First-principles data

transition-state theory on r2SCAN+rVV10 predicts that the reaction [C6H5FN]* + HfCl4 → Cl* + [C6H5FN]HfCl3 at a full inhibitor layer of FC6H4NH2 (bound by FC6H4NH2 + OH* → C6H5NF* + H2O; 3.3 per nm²), less one molecule per cell, on amorphous HfO2 with 6.7 OH per 100 Å² of surface (at a gas pressure of 10 Pa, in a 1.19 nm² simulation cell) (remark: not checked against measurements; from a constrained structure, not a true saddle; in the adsorbed product the ligand only bridges to the surface; one patch of a glass that a learned potential made; with estimated vibrations) has a log10 of the net turnover frequency in s⁻¹ at 150 °C, neglecting competing reactions of -12.3, a log10 of the net turnover frequency in s⁻¹ at 250 °C, neglecting competing reactions of -6.2 and a log10 of the net turnover frequency in s⁻¹ at 350 °C, neglecting competing reactions of -2.0.
transition-state theory on ωB97M-V//r2SCAN+rVV10 predicts that the reaction O-H* + Ru(EtCp)2 → O-Ru(EtCp)* + EtCpH (Ru(EtCp)2 = bis(ethylcyclopentadienyl)ruthenium) at a full inhibitor layer of (dimethylamino)dimethyl(octyl)silane (bound by SiMe2(nOct)(NMe2) + H* → SiC10H23* + C2H7N; 2.8 per nm²), less one molecule per cell, on amorphous SiO2 with 4.1 OH per nm² (1.45 nm² cell, gas at 10 Pa) (remark: not checked against measurements; an unconfirmed saddle; one patch of a glass that a learned potential made; the reference layer relaxed to a lower form; the separated products may be too high; the slab has a lower form; with estimated vibrations) has a log10 of the net turnover frequency in s⁻¹ at 150 °C, neglecting competing reactions of -19.8, a log10 of the net turnover frequency in s⁻¹ at 250 °C, neglecting competing reactions of -16.6 and a log10 of the net turnover frequency in s⁻¹ at 350 °C, neglecting competing reactions of -14.4.
transition-state theory on optB88-vdW//r2SCAN+rVV10 predicts that the reaction Cu(dmap)2 → Cu(dmap)* + dmap* (Cu(dmap)2 = bis(1-dimethylamino-2-propoxo)copper) on clean TiN(100) (at a gas pressure of 10 Pa, in a 1.78 nm² simulation cell) (remark: r2SCAN+rVV10 missed its lab check on sticking probabilities; a higher saddle may lie on the way; a lower path may exist; a structure isn't fully relaxed) has a log10(k_−1/s⁻¹) for the reverse step at 250 °C of 8.2.
transition-state theory on optB88-vdW//r2SCAN+rVV10 gives the reaction [C4H9S]* + MoCl5 → Cl* + [C4H9S]MoCl4 at a full inhibitor layer of butanethiol (bound by BuSH → C4H9S* + ½ H2; 5.3 per nm²) on tungsten (110) surface with an ordered (2×1) oxygen adlayer in three-fold hollows at half-monolayer coverage (at a gas pressure of 10 Pa, in a 1.70 nm² simulation cell) (remark: not checked against measurements; a higher saddle may lie on the way; an inhibitor lifts off the surface, over an unknown barrier; each molecule is taken to wait as the bound ion; from a constrained structure, not a true saddle; the adsorbed precursor is ionized, so this holds only at about one per cell; with estimated vibrations) a log10 of the net turnover frequency in s⁻¹ at 250 °C, neglecting competing reactions of -5.1, a log10 of the net turnover frequency in s⁻¹ at 400 °C, neglecting competing reactions of -4.1 and a log10 of the net turnover frequency in s⁻¹ at 550 °C, neglecting competing reactions of -3.4.
transition-state theory on rev-vdW-DF2//r2SCAN+rVV10 gives the reaction [C4H9S]* + AlH3(NMe3) → H* + [C4H9S]AlH2(NMe3)* (AlH3(NMe3) = trihydrido(trimethylamine)aluminium) at a full inhibitor layer of butanethiol (bound by BuSH → C4H9S* + ½ H2; 5.7 per nm²), less one molecule per cell, on Ru(0001) (clean surface) (at a gas pressure of 10 Pa, in a 1.57 nm² simulation cell) (remark: not checked against measurements; a higher saddle may lie on the way; an upper limit; with estimated vibrations) a log10 of the reactive sticking coefficient at 250 °C of 0.0.
rev-vdW-DF2//r2SCAN+rVV10 predicts that MoO2Cl2 adsorbed on a full inhibitor layer of butanethiol (bound by BuSH → C4H9S* + ½ H2; 5.6 per nm²) on bare Cu(110) (1.08 nm² cell) (remark: not checked against measurements) has an energy change on adsorption of the intact molecule (negative if bound) of -0.38 eV.